Simulation summary

crystal, space group, case, theory, surface energy [J/m2]
In3AlGa2N6 (10-10) surface, P31m, 10.1 Å thick film, DFT-PBE, 1.1